Relaxed structures from a DFT study of an O vacancy near the interface of Al-doped HfO2/SiO2 on Si(001)

They can include metastable forms and reference structures, such as a clean host or a free molecule. Learned potentials proposed many of the starting structures, and made any amorphous part.

A reaction's end (Al4H5Hf30O129Si122, charge +1), relaxed in r2SCAN:
290
Lattice="10.8885 0 0 0 10.8885 0 1.0586 -0.7859 38.2747" pbc="T T T"
O 2.976 2.78 0.131
Si 9.388 9.169 0.275
Si 1.952 1.538 0.379
Si 6.441 0.743 0.537
Si 9.942 4.223 0.474
Si 1.207 6.482 0.525
Si 7.231 6.897 0.529
Si 4.796 9.908 0.637
Si 4.097 3.835 0.655
Si 0.22 2.581 1.674
Si 0.086 8.109 1.745
Si 8.3 10.752 1.685
Si 5.631 2.557 1.846
Si 8.386 5.34 1.837
Si 2.861 5.407 1.841
Si 5.675 8.097 1.825
Si 2.975 10.827 1.778
Si 9.705 1.241 3.037
Si 7.007 3.96 3.149
Si 1.539 9.445 3.068
Si 1.528 3.954 3.157
Si 9.694 6.738 3.209
Si 4.262 6.754 3.157
Si 7.044 9.408 3.213
Si 4.247 1.272 3.255
Si 8.382 2.603 4.486
Si 0.182 5.338 4.52
Si 5.627 5.347 4.494
Si 2.885 8.102 4.502
Si 0.179 10.795 4.453
Si 2.882 2.639 4.572
Si 8.354 8.06 4.599
Si 5.641 10.775 4.551
Si 1.514 1.254 5.891
Si 7.007 1.267 5.881
Si 4.272 4.003 5.888
Si 9.707 3.978 5.889
Si 1.55 6.708 5.874
Si 6.967 6.689 5.918
Si 4.251 9.429 5.906
Si 9.739 9.443 5.884
Si 8.361 -0.097 7.24
Si 5.633 2.63 7.241
Si 2.914 5.357 7.247
Si 11.073 8.063 7.246
Si 2.887 -0.096 7.269
Si 11.06 2.62 7.267
Si 8.341 5.328 7.273
Si 5.602 8.058 7.276
Si 4.27 1.275 8.623
Si 9.694 1.253 8.627
Si 1.558 3.99 8.615
Si 6.977 3.969 8.64
Si 4.25 6.694 8.646
Si 9.707 6.714 8.634
Si 1.522 9.416 8.629
Si 6.994 9.439 8.611
Si 5.648 -0.082 9.987
Si 11.033 -0.12 9.993
Si 2.906 2.63 10
Si 8.329 2.591 9.996
Si 5.621 5.334 10.004
Si 11.092 5.35 9.986
Si 2.875 8.056 9.988
Si 8.331 8.082 10.002
Si 1.519 1.238 11.326
Si 9.716 3.961 11.301
Si 4.262 9.424 11.293
Si 6.999 1.251 11.425
Si 4.277 3.977 11.39
Si 1.536 6.714 11.4
Si 6.964 6.719 11.364
Si 9.665 9.444 11.411
Si 2.911 -0.122 12.646
Si 8.387 5.34 12.644
Si 11.036 2.586 12.684
Si 5.553 8.083 12.714
Si 5.645 2.628 12.78
Si 2.937 5.362 12.751
Si 11.028 8.075 12.757
Si 8.311 -0.119 12.861
Si 1.539 3.963 13.993
Si 4.247 1.214 14.056
Si 7.022 4.065 14.078
Si 9.669 6.694 14.102
Si 1.576 9.41 14.059
Si 9.705 1.281 14.198
Si 4.258 6.717 14.188
Si 6.875 9.38 14.184
Si 0.581 0.189 15.348
Si 2.724 2.449 15.316
Si 10.916 5.118 15.341
Si 6.134 5.849 15.345
Si 7.837 7.559 15.31
Si 8.609 3 15.431
Si 2.996 8.218 15.541
Si 5.197 10.479 15.48
O 9.79 4.049 15.842
O 1.634 1.332 15.881
O 4.094 9.358 15.976
H 3.348 3.086 16.506
O 0.787 5.577 16.713
H 8.196 7.894 16.713
O 11.144 10.324 16.796
O 5.599 0.319 16.881
O 7.958 2.66 16.902
O 5.814 5.42 16.9
O 2.315 7.665 16.956
Si 1.225 6.73 17.744
O 10.002 1.457 18.063
Si 10.627 -0.002 18.186
O 10.785 7.568 18.153
Si 8.459 1.952 18.252
Si 6.082 0.035 18.398
O 7.566 0.659 18.497
Si 5.524 5.414 18.47
O 6.238 9.331 18.635
O 3.998 4.956 18.711
H 1.974 0.244 18.926
O 9.701 9.831 18.914
O 1.765 6.073 19.139
O 6.392 4.267 19.197
O 5.838 6.833 19.164
O 1.082 0.169 19.299
O 8.321 7.712 19.259
Si 9.844 8.248 19.274
O 5.104 0.75 19.481
O 8.466 2.846 19.604
Si 6.755 8.107 19.56
Si 2.843 5.064 19.822
O 2.208 3.585 20.161
Si 7.434 3.86 20.328
O 10.56 8.189 20.709
O 8.296 5.168 20.78
O 10.13 0.799 20.968
Si 0.873 0.597 21.069
O 6.586 8.474 21.112
O 7.257 0.317 21.2
O 3.444 5.575 21.25
Hf 5.313 1.021 21.448
Si 2.045 2.628 21.48
O 6.681 3.148 21.598
Si 8.739 0.525 21.757
O 1.326 10.259 21.974
O 4.188 -0.408 22.095
O 3.528 2.293 22.149
Si 8.895 5.781 22.133
O 10.56 5.773 22.21
O 8.655 7.357 22.418
O 2.091 7.759 22.46
Al 7.592 8.766 22.459
O 1.055 3.291 22.575
Hf 10.934 7.988 22.627
O 9.025 9.964 22.605
O 8.569 1.582 22.986
Hf 3.423 6.428 23.006
O 8.282 4.891 23.337
O 4.553 8.007 23.306
Hf 2.948 9.611 23.324
Al 11.387 4.72 23.38
O 5.722 1.445 23.478
Hf 7.107 2.925 23.659
O 1.866 5.645 24.054
O 7.036 9.229 24.084
O 0.883 9.034 24.242
O 5.244 3.786 24.339
Hf 3.945 2.101 24.354
O 2.689 0.482 24.486
O 10.178 7.013 24.47
Hf 8.809 0.017 24.581
O 10.531 0.883 24.592
O 10.438 4.221 24.802
O 2.354 3.285 24.983
Hf 5.637 8.211 25.102
O 6.905 6.468 25.237
O 4.192 6.241 25.282
O 3.97 9.401 25.314
O 7.739 1.41 25.443
Hf 11.361 2.411 25.436
O 7.583 3.899 25.438
Hf 8.788 5.665 25.352
Hf 11.002 8.267 25.893
Hf 5.707 4.875 26.028
Hf 2.465 5.107 25.997
O 9.393 9.579 26.001
O 4.353 1.503 26.309
Hf 2.971 -0.12 26.553
O 1.533 1.405 26.798
O 1.298 6.73 26.897
O 3.965 4.231 26.984
O 9.529 7.104 26.992
O 6.435 8.671 27.022
O 1.502 9.321 27.045
Hf 8.186 2.576 27.056
O 1.01 4.198 27.148
O 10.15 2.292 27.159
O 8.803 4.66 27.325
O 6.276 3.333 27.493
O 6.154 5.956 27.802
Hf 8.482 9.249 27.836
O 7.966 0.307 28.107
Hf 10.541 5.556 28.064
O 3.889 9.071 28.121
Hf 4.455 2.467 28.211
O 3.085 0.808 28.497
Hf 1.048 2.481 28.505
Hf 2.051 8 28.549
Hf 5.631 7.741 28.695
O 3.587 6.624 28.909
O 10.143 9.454 28.961
Hf 7.068 4.742 29.132
O 2.778 3.323 29.161
O 5.449 0.928 29.316
O 7.973 2.827 29.292
O 7.636 8.209 29.306
O 10.897 4.033 29.492
O 11.547 6.655 29.516
Hf 3.852 -0.537 29.79
O 5.241 3.916 29.763
O 8.923 5.731 29.758
Hf 7.415 1.04 29.874
O 1.891 9.444 30.002
Hf 3.603 5.038 30.134
O 11.65 1.349 30.199
O 6.433 6.318 30.395
O 5.054 8.712 30.422
Hf 10.842 -0.594 30.608
Al 8.087 7.072 30.72
O 8.907 0.103 30.912
Hf 10.925 5.316 31.064
O 1.972 4.913 31.366
O 3.824 0.009 31.663
O 6.584 0.412 31.703
O 4.027 6.186 31.72
Al 1.168 2.057 31.825
O 9.448 6.578 32.04
O 7.471 8.245 31.961
O 10.875 3.398 32.233
Hf 5.42 7.644 32.218
O 10.045 9.131 32.18
Si 5.158 0.098 32.529
O 11.401 0.539 32.538
O 0.915 7.077 32.481
O 2.685 2.447 32.566
Hf 7.916 10.052 32.676
Si 10.352 7.681 32.884
O 7.206 3.447 33.092
O 5.682 9.565 33.107
Hf 2.557 6.037 33.192
O 6.221 6.063 33.184
O 3.539 8.016 33.329
O 5.083 1.435 33.4
O 9.103 1.368 33.465
O 4.597 3.962 33.453
Si 3.875 2.5 33.644
Si 6.122 4.559 33.712
Si 10.632 0.868 33.939
Si 10.938 3.664 33.909
Si 8.253 2.693 34.108
O 1.031 4.886 34.063
O 9.4 3.812 34.424
O 11.373 2.193 34.517
O 10.089 7.95 34.472
O 7.588 -0.48 34.615
O 3.463 -0.437 34.623
Si 3.184 8.865 34.688
O 10.602 -0.379 34.939
O 1.596 8.636 34.927
O 3.403 5.876 34.973
O 3.468 2.118 35.179
O 6.524 4.551 35.263
O 7.505 2.029 35.361
Si 10.987 8.984 35.411
Si 7.06 0.512 35.797
Si 3.854 0.648 35.801
O 3.996 8.218 35.921
O 5.449 0.488 36.079
Si 3.854 6.639 36.311
Si 6.33 4.939 36.801
O 5.261 6.139 36.913
O 10.841 8.868 37.004
O 2.897 0.26 37.066
O 7.806 0.206 37.2
O 7.719 5.426 37.436
H 10.349 2.886 37.529
O 2.761 6.501 37.476
H 5.575 8.805 37.494
O 5.824 3.623 37.563
O 9.36 7.211 38.243
O 1.227 4.551 38.255

A reaction's end (Al4H5Hf30O129Si122, charge +1), relaxed in HSE06:
290
Lattice="10.8885 0 0 0 10.8885 0 1.0586 -0.7859 38.2747" pbc="T T T"
O 0.209 5.323 -0.002
O 3.007 2.772 0.147
Si 9.419 9.155 0.308
Si 1.986 1.531 0.407
Si 9.981 4.212 0.483
Si 7.269 6.891 0.549
Si 6.471 0.726 0.568
Si 1.241 6.462 0.556
Si 4.122 3.821 0.686
Si 4.829 9.896 0.664
Si 0.255 2.575 1.687
Si 8.334 10.741 1.703
Si 8.425 5.329 1.841
Si 0.12 8.096 1.76
Si 5.711 8.086 1.841
Si 3.012 10.82 1.796
Si 5.663 2.543 1.862
Si 2.89 5.391 1.869
Si 9.741 1.234 3.038
Si 7.045 3.95 3.144
Si 1.575 9.437 3.068
Si 1.558 3.941 3.17
Si 4.298 6.745 3.163
Si 9.728 6.727 3.214
Si 7.078 9.399 3.221
Si 4.283 1.262 3.266
Si 0.218 10.79 4.443
Si 8.42 2.598 4.476
Si 0.216 5.333 4.519
Si 5.669 5.339 4.482
Si 2.922 8.099 4.494
Si 5.679 10.768 4.55
Si 2.92 2.632 4.57
Si 8.392 8.051 4.595
Si 1.551 1.247 5.875
Si 7.049 1.264 5.864
Si 4.316 3.999 5.869
Si 9.741 3.972 5.874
Si 1.588 6.706 5.856
Si 7.005 6.68 5.901
Si 4.287 9.424 5.893
Si 9.781 9.438 5.863
Si 2.926 -0.096 7.247
Si 8.408 -0.1 7.208
Si 0.212 2.617 7.238
Si 5.676 2.628 7.216
Si 2.961 5.359 7.211
Si 0.227 8.065 7.22
Si 5.643 8.052 7.247
Si 8.379 5.324 7.251
Si 9.74 1.248 8.589
Si 4.314 1.274 8.589
Si 1.608 3.991 8.561
Si 7.013 3.97 8.61
Si 4.287 6.695 8.611
Si 9.748 6.716 8.594
Si 1.562 9.419 8.599
Si 7.039 9.435 8.563
Si 5.696 -0.092 9.931
Si 2.95 2.639 9.948
Si 8.372 2.585 9.942
Si 11.152 5.358 9.917
Si 2.923 8.065 9.946
Si 11.079 -0.114 9.958
Si 5.653 5.339 9.963
Si 8.372 8.086 9.952
Si 9.783 3.96 11.203
Si 4.319 9.424 11.248
Si 1.58 1.249 11.273
Si 4.306 3.984 11.344
Si 1.583 6.722 11.338
Si 6.995 6.734 11.305
Si 7.041 1.237 11.357
Si 9.703 9.447 11.357
Si 8.445 5.338 12.508
Si 2.987 -0.1 12.589
Si 11.088 2.604 12.604
Si 5.682 2.61 12.692
Si 2.975 5.386 12.7
Si 5.598 8.091 12.688
Si 11.082 8.086 12.683
Si 8.347 -0.122 12.802
Si 1.565 3.993 13.924
Si 7.098 4.042 13.907
Si 4.31 1.233 14.026
Si 9.686 6.695 13.97
Si 1.634 9.438 13.963
Si 9.755 1.292 14.087
Si 4.294 6.725 14.157
Si 6.91 9.403 14.158
Si 0.634 0.227 15.23
Si 2.769 2.494 15.233
Si 10.883 5.126 15.225
Si 6.218 5.785 15.182
Si 7.868 7.536 15.2
Si 8.633 2.974 15.32
Si 3.028 8.273 15.471
Si 5.249 10.512 15.494
O 1.663 1.386 15.736
O 9.78 4.05 15.755
O 4.136 9.385 15.938
H 3.375 3.122 16.433
O 0.681 5.692 16.585
H 8.253 7.794 16.613
O 6.081 5.126 16.689
O 11.2 10.379 16.659
O 7.958 2.556 16.756
O 2.253 7.744 16.84
O 5.658 0.328 16.915
Si 1.184 6.798 17.618
Si 10.617 -0.002 18.046
O 9.995 1.47 17.976
Si 8.486 2.022 18.179
Si 5.597 5.366 18.187
O 10.775 7.585 18.211
O 4.025 5.04 18.257
Si 6.107 0.097 18.449
O 9.444 9.826 18.406
O 5.868 6.889 18.601
O 7.505 0.865 18.686
O 6.335 9.412 18.686
O 1.783 6.078 18.937
Si 9.686 8.383 19.055
O 6.291 4.365 19.242
O 0.792 -0.111 19.306
O 8.271 7.696 19.285
O 8.541 3.1 19.387
Si 6.655 8.019 19.416
Si 2.999 5.171 19.482
O 5.117 0.701 19.585
O 2.532 3.672 19.944
Si 7.469 3.952 20.236
O 10.373 8.79 20.559
O 8.275 5.266 20.748
Si 11.037 10.36 20.722
O 3.652 5.859 20.793
O 9.716 0.444 20.911
O 6.244 8.023 20.961
H 1.097 2.164 21.389
Si 2.232 3.094 21.423
Hf 5.036 0.86 21.535
O 6.839 3.167 21.528
O 7.095 -0.364 21.612
Si 8.556 0.228 21.994
O 3.531 2.319 22.099
Si 8.78 5.923 22.109
O 0.972 10.137 22.056
O 3.941 10.328 22.101
O 10.435 5.971 22.238
O 1.697 7.726 22.22
O 8.533 7.532 22.255
Al 7.113 8.719 22.274
O 1.803 4.39 22.356
Hf 3.014 6.394 22.566
Hf 10.643 8.201 22.719
O 8.391 1.445 23.047
O 9.154 9.901 22.993
O 8.167 5.036 23.32
O 5.633 1.486 23.431
Al 11.431 5.073 23.436
O 4.065 7.781 23.448
Hf 7.018 2.993 23.548
Hf 2.764 9.508 23.45
O 6.598 8.866 23.912
O 1.839 5.97 24.292
O 0.852 9.002 24.315
Hf 3.91 2.128 24.446
O 5.236 3.8 24.382
O 2.694 0.484 24.503
O 10.029 7.111 24.496
O 10.681 1.186 24.568
O 10.457 4.307 24.673
Hf 9.106 0.164 24.753
O 2.336 3.411 24.929
Hf 5.422 8.058 25.212
Hf 8.721 5.654 25.339
O 7.614 3.81 25.395
O 6.871 6.38 25.36
O 3.836 9.37 25.36
O 7.819 1.289 25.642
Hf 11.405 2.658 25.587
O 4.272 6.315 25.796
Hf 11 8.212 25.989
Hf 5.721 4.807 26.15
Hf 2.528 5.223 26.087
O 9.494 9.615 26.115
O 4.354 1.466 26.328
Hf 2.919 -0.109 26.585
O 1.59 1.502 26.84
O 3.949 4.091 26.997
O 1.266 6.727 27.024
Hf 8.195 2.589 27.098
O 0.988 4.224 27.147
O 9.519 7.135 27.072
O 6.382 8.579 27.068
O 1.475 9.314 27.115
O 10.164 2.288 27.268
O 8.846 4.657 27.267
O 6.289 3.286 27.561
O 6.173 5.858 27.936
Hf 8.47 9.154 27.893
Hf 10.507 5.558 28.128
O 7.95 0.177 28.234
O 3.867 8.991 28.201
Hf 4.434 2.417 28.258
O 3.107 0.745 28.523
Hf 1.023 2.474 28.595
Hf 2.04 7.99 28.641
Hf 5.603 7.666 28.737
O 3.544 6.55 28.984
O 10.115 9.387 29.058
O 2.77 3.284 29.216
O 7.981 2.78 29.337
Hf 7.027 4.666 29.277
O 7.608 8.117 29.349
O 5.443 0.888 29.373
O 10.913 4.036 29.53
O 11.514 6.641 29.601
Hf 3.883 -0.582 29.838
O 5.216 3.84 29.844
O 8.914 5.674 29.814
Hf 7.414 0.987 29.932
O 1.889 9.432 30.067
Hf 3.586 4.984 30.221
O 11.651 1.326 30.261
O 6.43 6.244 30.514
O 5.059 8.653 30.467
Hf 10.828 -0.63 30.672
Al 8.075 7.024 30.777
O 8.909 0.082 30.999
Hf 10.919 5.31 31.128
O 1.96 4.893 31.432
O 3.828 -0.054 31.712
O 6.575 0.344 31.743
O 4.026 6.135 31.796
Al 1.176 2.025 31.893
O 7.472 8.204 32.008
O 9.435 6.549 32.095
O 10.037 9.097 32.242
O 10.887 3.37 32.29
Hf 5.428 7.592 32.273
O 11.78 7.034 32.53
Si 5.156 0.039 32.58
O 11.408 0.509 32.593
O 2.707 2.419 32.6
Hf 7.915 10.008 32.725
Si 10.338 7.649 32.942
O 7.236 3.423 33.133
O 5.687 9.512 33.16
Hf 2.549 6.018 33.254
O 6.225 6.028 33.257
O 5.091 1.386 33.431
O 3.534 7.984 33.37
O 9.122 1.351 33.527
O 4.631 3.91 33.508
Si 3.896 2.458 33.681
Si 6.145 4.521 33.766
Si 10.641 0.844 33.992
Si 10.95 3.633 33.963
O 1.036 4.857 34.119
Si 8.27 2.671 34.163
O 9.418 3.783 34.484
O 10.096 7.924 34.528
O 11.394 2.164 34.562
O 3.477 -0.47 34.663
O 7.596 -0.507 34.654
Si 3.192 8.837 34.726
O 10.614 -0.406 34.984
O 3.413 5.85 35.017
O 1.605 8.608 34.958
O 3.483 2.079 35.209
O 6.57 4.505 35.307
O 7.512 1.999 35.401
Si 11.002 8.961 35.454
Si 7.074 0.483 35.835
Si 3.873 0.617 35.837
O 4.012 8.194 35.951
O 5.465 0.457 36.111
Si 3.885 6.616 36.342
Si 6.37 4.928 36.834
O 5.305 6.129 36.912
O 10.877 8.857 37.043
O 2.92 0.24 37.102
O 7.825 0.184 37.23
H 10.395 2.874 37.537
O 7.756 5.424 37.457
O 2.813 6.482 37.519
H 5.604 8.794 37.523
O 5.859 3.63 37.613
O 9.393 7.203 38.266

A reaction's end (Al4H5Hf30O129Si122, charge +1), relaxed in HSE06:
290
Lattice="10.8885 0 0 0 10.8885 0 1.0586 -0.7859 38.2747" pbc="T T T"
O 0.188 5.32 0.017
O 2.992 2.782 0.166
Si 9.398 9.162 0.288
Si 1.974 1.538 0.405
Si 9.96 4.21 0.503
Si 6.451 0.732 0.555
Si 1.222 6.467 0.555
Si 7.245 6.894 0.552
Si 4.112 3.835 0.681
Si 4.809 9.898 0.671
Si 0.24 2.572 1.701
Si 8.314 10.743 1.7
Si 0.099 8.103 1.759
Si 2.992 10.824 1.806
Si 5.647 2.549 1.863
Si 8.401 5.333 1.855
Si 2.876 5.399 1.873
Si 5.694 8.09 1.855
Si 9.722 1.229 3.052
Si 1.555 9.436 3.083
Si 1.546 3.943 3.182
Si 7.026 3.949 3.164
Si 4.28 6.745 3.18
Si 9.711 6.731 3.224
Si 7.064 9.402 3.232
Si 4.267 1.266 3.275
Si 8.4 2.591 4.497
Si 0.197 5.33 4.534
Si 5.646 5.334 4.508
Si 2.901 8.094 4.516
Si 0.196 10.784 4.466
Si 2.902 2.629 4.59
Si 8.372 8.05 4.613
Si 5.66 10.767 4.566
Si 1.533 1.24 5.901
Si 7.029 1.256 5.891
Si 4.294 3.992 5.9
Si 9.725 3.966 5.899
Si 1.569 6.697 5.884
Si 6.986 6.676 5.928
Si 4.27 9.419 5.917
Si 9.759 9.431 5.894
Si 8.382 -0.111 7.246
Si 5.654 2.617 7.248
Si 2.906 -0.108 7.277
Si 11.079 2.607 7.273
Si 2.934 5.346 7.252
Si 8.36 5.314 7.28
Si 5.621 8.044 7.282
Si 0.204 8.051 7.253
Si 9.717 1.237 8.63
Si 4.292 1.262 8.627
Si 1.581 3.976 8.614
Si 6.996 3.954 8.645
Si 9.727 6.7 8.635
Si 1.542 9.402 8.633
Si 7.015 9.423 8.611
Si 4.268 6.68 8.65
Si 5.669 -0.1 9.984
Si 11.056 -0.136 9.996
Si 2.929 2.617 9.998
Si 8.349 2.572 9.992
Si 5.639 5.319 10.004
Si 11.115 5.337 9.98
Si 2.895 8.042 9.989
Si 8.352 8.067 10
Si 1.55 1.221 11.322
Si 9.741 3.942 11.284
Si 4.286 9.406 11.291
Si 7.021 1.227 11.419
Si 4.296 3.962 11.39
Si 1.555 6.7 11.396
Si 6.984 6.705 11.357
Si 9.687 9.425 11.409
Si 2.943 -0.137 12.646
Si 8.41 5.318 12.618
Si 11.061 2.57 12.665
Si 2.955 5.351 12.746
Si 5.576 8.065 12.71
Si 5.665 2.602 12.768
Si 11.05 8.058 12.754
Si 8.33 -0.143 12.856
Si 1.554 3.948 13.977
Si 7.053 4.037 14.043
Si 4.279 1.195 14.063
Si 9.679 6.667 14.079
Si 1.605 9.395 14.051
Si 9.734 1.264 14.17
Si 4.281 6.704 14.181
Si 6.894 9.357 14.184
Si 0.607 0.182 15.328
Si 2.745 2.44 15.297
Si 10.919 5.095 15.318
Si 6.149 5.796 15.315
Si 7.843 7.516 15.289
Si 8.632 2.97 15.405
Si 3.027 8.213 15.536
Si 5.233 10.465 15.499
O 9.799 4.026 15.828
O 1.655 1.326 15.851
O 4.118 9.352 15.982
H 3.36 3.078 16.49
O 0.79 5.575 16.678
H 8.216 7.841 16.689
O 5.83 5.28 16.845
O 11.17 10.332 16.78
O 5.665 0.292 16.903
O 7.977 2.592 16.863
O 2.328 7.649 16.933
Si 1.234 6.717 17.715
O 10.016 1.445 18.059
O 10.8 7.555 18.131
Si 10.633 -0.015 18.166
Si 8.487 1.971 18.251
Si 6.13 0.018 18.426
Si 5.53 5.355 18.413
O 7.575 0.716 18.613
O 6.316 9.322 18.637
O 3.997 4.946 18.674
H 1.969 0.182 18.934
O 9.693 9.81 18.855
O 5.862 6.81 18.997
O 1.767 6.049 19.102
O 6.361 4.238 19.221
O 8.341 7.685 19.25
Si 9.856 8.236 19.246
O 1.073 0.151 19.297
O 5.152 0.686 19.533
O 8.527 2.939 19.546
Si 6.761 8.041 19.52
Si 2.85 5.057 19.792
O 2.245 3.566 20.125
Si 7.45 3.865 20.32
O 10.569 8.219 20.678
O 8.235 5.205 20.796
O 10.112 0.773 20.948
Si 0.864 0.603 21.055
O 6.505 8.293 21.076
O 3.42 5.592 21.221
O 7.309 -0.077 21.411
Hf 5.279 0.945 21.5
Si 2.045 2.638 21.454
O 6.754 3.068 21.574
Si 8.802 0.421 21.823
O 1.302 10.285 21.985
O 4.148 -0.445 22.104
O 3.516 2.251 22.13
Si 8.829 5.87 22.128
O 10.49 5.835 22.214
Al 7.524 8.933 22.316
O 8.614 7.46 22.369
O 1.06 3.351 22.512
O 2.028 7.788 22.474
Hf 10.832 8.083 22.623
O 9.21 9.919 22.705
O 8.544 1.526 22.974
Hf 3.357 6.453 22.977
Al 11.34 4.751 23.337
O 8.224 4.975 23.337
O 4.488 8.022 23.338
Hf 2.891 9.597 23.363
O 5.705 1.44 23.474
Hf 7.095 2.917 23.662
O 1.82 5.65 24.035
O 7.016 9.306 24.011
O 5.247 3.759 24.335
O 0.881 9.051 24.267
Hf 3.918 2.105 24.368
O 2.674 0.486 24.502
O 10.113 7.07 24.469
Hf 8.817 0.032 24.623
O 10.508 0.94 24.63
O 10.402 4.243 24.766
O 2.324 3.289 24.966
Hf 5.662 8.281 25.06
O 4.136 6.191 25.237
O 6.857 6.51 25.241
Hf 8.746 5.703 25.328
O 3.97 9.424 25.334
O 7.731 1.462 25.426
O 7.556 3.938 25.423
Hf 11.333 2.465 25.479
Hf 10.989 8.269 25.901
Hf 5.663 4.9 26.01
Hf 2.435 5.116 25.97
O 9.387 9.593 26.029
O 4.33 1.515 26.307
Hf 2.947 -0.106 26.563
O 1.515 1.436 26.822
O 1.277 6.732 26.901
Hf 8.158 2.631 27.045
O 3.932 4.234 26.967
O 9.517 7.126 27.006
O 6.424 8.686 27.016
O 0.965 4.199 27.127
O 1.488 9.323 27.057
O 10.116 2.31 27.191
O 8.777 4.689 27.309
O 6.247 3.358 27.481
O 6.115 5.967 27.799
Hf 8.472 9.247 27.857
O 7.939 0.292 28.128
Hf 10.513 5.569 28.063
O 3.87 9.072 28.139
Hf 4.431 2.483 28.207
O 3.09 0.807 28.493
Hf 1.014 2.504 28.524
Hf 2.031 8.012 28.564
Hf 5.608 7.754 28.689
O 3.559 6.633 28.928
O 10.124 9.464 28.99
Hf 7.03 4.756 29.129
O 2.756 3.336 29.159
O 5.432 0.951 29.326
O 7.934 2.841 29.274
O 7.609 8.205 29.308
O 10.88 4.059 29.494
O 11.52 6.663 29.517
Hf 3.841 -0.531 29.798
O 5.212 3.929 29.754
O 8.895 5.734 29.764
Hf 7.394 1.05 29.875
O 1.877 9.458 30.007
Hf 3.578 5.047 30.145
O 11.642 1.368 30.222
O 6.406 6.324 30.398
O 5.038 8.714 30.426
Hf 10.822 -0.575 30.625
Al 8.062 7.074 30.721
O 8.887 0.118 30.931
Hf 10.907 5.337 31.069
O 1.95 4.934 31.375
O 3.812 0.005 31.673
O 6.565 0.406 31.701
O 4.01 6.178 31.742
Al 1.164 2.067 31.852
O 9.434 6.595 32.04
O 7.455 8.24 31.965
O 10.87 3.409 32.25
Hf 5.411 7.632 32.221
O 10.024 9.143 32.193
Si 5.146 0.09 32.532
O 11.78 7.083 32.488
O 11.393 0.548 32.554
O 2.685 2.457 32.585
Hf 7.894 10.05 32.678
Si 10.333 7.693 32.891
O 7.213 3.441 33.122
O 5.678 9.559 33.104
Hf 2.536 6.048 33.208
O 6.212 6.049 33.191
O 5.072 1.418 33.41
O 3.534 8.011 33.352
O 9.107 1.376 33.495
O 4.611 3.943 33.493
Si 3.876 2.49 33.663
Si 6.128 4.553 33.737
Si 10.933 3.669 33.922
Si 10.631 0.875 33.958
Si 8.257 2.694 34.14
O 1.017 4.895 34.075
O 11.377 2.2 34.525
O 9.403 3.811 34.452
O 10.083 7.964 34.479
O 7.581 -0.477 34.619
O 3.467 -0.453 34.655
Si 3.18 8.854 34.713
O 1.591 8.631 34.942
O 10.614 -0.373 34.957
O 3.381 5.877 34.987
O 3.466 2.099 35.192
O 6.547 4.552 35.284
O 7.516 2.022 35.391
Si 10.985 8.987 35.424
Si 7.064 0.504 35.812
Si 3.862 0.639 35.821
O 3.984 8.205 35.947
O 5.455 0.486 36.092
Si 3.849 6.624 36.324
Si 6.339 4.942 36.819
O 5.265 6.135 36.906
O 10.838 8.864 37.014
O 2.918 0.263 37.096
O 7.802 0.188 37.216
O 7.719 5.435 37.462
O 2.777 6.473 37.503
H 5.574 8.788 37.534
H 10.374 2.871 37.557
O 5.832 3.636 37.593
O 9.374 7.202 38.269
